DFT results

crystal & case & theory & remark & nearest-neighbour W–S distance, charge state +6 [Å] & nearest-neighbour W–S distance, charge state +5 [Å] & nearest-neighbour W–S distance, charge state +3 [Å] & nearest-neighbour W–S distance, charge state 0 [Å] & nearest-neighbour W–S distance, charge state -1 [Å] & nearest-neighbour W–S distance, charge state -4 [Å] \\
\hline
stibnite (Sb$_{2}$S$_{3}$) & tungsten interstitial & r²SCAN+rVV10 & this charge state isn't settled & 2.17 & 2.18 & 2.42 & 2.15 & 2.23 & 2.32 \\